DFT results

ScNi3Al9 intermetallic (R32) by r²SCAN => mean Bader charge (Ni) -4.25 e, mean Bader charge (Al) 1.26 e
Zr3NiPdAuZn3 (P-6) by r²SCAN => field gradient Vzz (Au) 16.5 ×10²¹ V/m², field gradient's asymmetry (Au) 0.00, quadrupole coupling size (Au) 218 MHz, highest NQR line (Au) 109 MHz
Yb/Cd2SeTe(001) contact by r²SCAN => interface energy -3.44 J/m²
MnMoS4 (P-6m2) by r²SCAN with spin–orbit coupling => orbital moments (spins along c, Mn) 0.014 μB, orbital moments (spins along [1 −1 0], Mn) 0.000 μB